First-principles data

We ran RPBE//rev-vdW-DF2 on CH3CHCH2 adsorbed on N-terminated ε-TaN(10-11) (remark: the same calculation in rev-vdW-DF2 missed its lab check on binding energies) and found that its free energy of adsorption with harmonic vibrational contributions at 200 °C and 10 Pa is 0.40 eV, its free energy of adsorption with harmonic vibrational contributions at 300 °C and 10 Pa is 0.68 eV and its free energy of adsorption with harmonic vibrational contributions at 400 °C and 10 Pa is 0.96 eV. We ran RPBE//rev-vdW-DF2 on SiBr2 adsorbed on Si-terminated ZrSi2(021) (axes c < a < b) (remark: the same calculation in rev-vdW-DF2 missed its lab check on binding energies; some starts fell apart, so it may be short-lived) and found that its free energy of adsorption with harmonic vibrational contributions at 200 °C and 10 Pa is -0.32 eV, its free energy of adsorption with harmonic vibrational contributions at 300 °C and 10 Pa is -0.06 eV and its free energy of adsorption with harmonic vibrational contributions at 400 °C and 10 Pa is 0.20 eV. We ran optB88-vdW//rev-vdW-DF2 on cyclic C(CHCH3)CHCHCHCH adsorbed on the Ru(10-11) surface (remark: the same calculation in rev-vdW-DF2 missed its lab check on binding energies) and found that its free energy of adsorption with harmonic vibrational contributions at 200 °C and 10 Pa is -2.31 eV, its free energy of adsorption with harmonic vibrational contributions at 300 °C and 10 Pa is -2.01 eV and its free energy of adsorption with harmonic vibrational contributions at 400 °C and 10 Pa is -1.71 eV. We ran rev-vdW-DF2 on Cu(dmap)2 adsorbed on Al-terminated θ-CuAl2(001) (dmap: 1-dimethylamino-2-propoxide) (remark: this method missed its lab check on binding energies) and found that its free energy of adsorption with harmonic vibrational contributions at 200 °C and 10 Pa is -3.06 eV, its free energy of adsorption with harmonic vibrational contributions at 300 °C and 10 Pa is -2.75 eV and its free energy of adsorption with harmonic vibrational contributions at 400 °C and 10 Pa is -2.45 eV. When cyclic CH(CH2CH3)CH2CH2CH2CH2 adsorbed on the Rh(111) surface is calculated with rev-vdW-DF2 (remark: this method missed its lab check on binding energies), the free energy of adsorption with harmonic vibrational contributions at 200 °C and 10 Pa is 0.33 eV, the free energy of adsorption with harmonic vibrational contributions at 300 °C and 10 Pa is 0.59 eV and the free energy of adsorption with harmonic vibrational contributions at 400 °C and 10 Pa is 0.84 eV. We ran rev-vdW-DF2 on SiH3N(C(CH3)(NCH3))(CH3) adsorbed on Ru/Si-terminated CsCl-type RuSi(110) (remark: this method missed its lab check on binding energies; some starts fell apart, so it may be short-lived) and found that its free energy of adsorption with harmonic vibrational contributions at 200 °C and 10 Pa is -0.76 eV, its free energy of adsorption with harmonic vibrational contributions at 300 °C and 10 Pa is -0.44 eV and its free energy of adsorption with harmonic vibrational contributions at 400 °C and 10 Pa is -0.13 eV. When Zn(C2H5)2* on Ni(111) is calculated with optB88-vdW//rev-vdW-DF2 (remark: the same calculation in rev-vdW-DF2 missed its lab check on binding energies; some starts fell apart, so it may be short-lived), the free energy of adsorption with harmonic vibrational contributions at 200 °C and 10 Pa is 0.03 eV, the free energy of adsorption with harmonic vibrational contributions at 300 °C and 10 Pa is 0.28 eV and the free energy of adsorption with harmonic vibrational contributions at 400 °C and 10 Pa is 0.53 eV. When SiCl2* on Si-terminated PtSi(011) (setting with b < a < c) is calculated with RPBE//rev-vdW-DF2 (remark: the same calculation in rev-vdW-DF2 missed its lab check on binding energies), the free energy of adsorption with harmonic vibrational contributions at 200 °C and 10 Pa is -0.07 eV, the free energy of adsorption with harmonic vibrational contributions at 300 °C and 10 Pa is 0.19 eV and the free energy of adsorption with harmonic vibrational contributions at 400 °C and 10 Pa is 0.45 eV. We ran r2SCAN+rVV10//rev-vdW-DF2 on CH3CH2CH2CH3 adsorbed on Co(0001) (remark: the same calculation in rev-vdW-DF2 missed its lab check on binding energies) and found that its free energy of adsorption with harmonic vibrational contributions at 200 °C and 10 Pa is 0.56 eV, its free energy of adsorption with harmonic vibrational contributions at 300 °C and 10 Pa is 0.79 eV and its free energy of adsorption with harmonic vibrational contributions at 400 °C and 10 Pa is 1.01 eV. We ran optB88-vdW//rev-vdW-DF2 on MoOF adsorbed on Mo(321) (remark: the same calculation in rev-vdW-DF2 missed its lab check on binding energies) and found that its free energy of adsorption with harmonic vibrational contributions at 200 °C and 10 Pa is -4.86 eV, its free energy of adsorption with harmonic vibrational contributions at 300 °C and 10 Pa is -4.57 eV and its free energy of adsorption with harmonic vibrational contributions at 400 °C and 10 Pa is -4.27 eV. We ran r2SCAN+rVV10//rev-vdW-DF2 on the SiBr4 adsorbate on a Si/Ti-terminated (131) slab of C54-type TiSi2 (bulk axes a < b < c) (remark: the same calculation in rev-vdW-DF2 missed its lab check on binding energies; a pose with a barely broken bond is lower; some starts fell apart, so it may be short-lived) and found that its free energy of adsorption with harmonic vibrational contributions at 200 °C and 10 Pa is 0.35 eV, its free energy of adsorption with harmonic vibrational contributions at 300 °C and 10 Pa is 0.59 eV and its free energy of adsorption with harmonic vibrational contributions at 400 °C and 10 Pa is 0.81 eV. We ran r2SCAN+rVV10//rev-vdW-DF2 on the Si-terminated MoSi2(10-11) slab (hexagonal bulk structure) with MoOCl4 adsorbed (remark: the same calculation in rev-vdW-DF2 missed its lab check on binding energies) and found that its free energy of adsorption with harmonic vibrational contributions at 200 °C and 10 Pa is -2.39 eV, its free energy of adsorption with harmonic vibrational contributions at 300 °C and 10 Pa is -2.10 eV and its free energy of adsorption with harmonic vibrational contributions at 400 °C and 10 Pa is -1.82 eV.